Within HSE06 hybrid DFT, Mg30MnSnO32 (space group P4/mmm) is found to have a calculated band gap of 2.68 eV.

Ta3NbTe8 (space group R-3m) was studied in HSE06 hybrid DFT, where its sizes of the largest moments within atomic spheres (Nb) equals 0.74 μB and its sizes of the largest moments within atomic spheres (Ta) equals 0.20 μB.

CaRuZn (space group Imma) was studied in r2SCAN meta-GGA, where its interband ε2 (3 eV) equals 10 and its interband ε2 (5 eV) equals 4.2.

PdGa2Al8 (space group C2/m) was studied in r2SCAN meta-GGA, where its electrons per atom (filled shells, Pd 4d) equals 9.3, its band centre from the Fermi level (filled shells, Pd 4d) equals -4.25 eV, its electrons per atom (filled shells, Ga 4s) equals 1.1, its band centre from the Fermi level (filled shells, Ga 4s) equals -5.72 eV, its electrons per atom (filled shells, Ga 4p) equals 2.1 and its band centre from the Fermi level (filled shells, Ga 4p) equals -4.52 eV.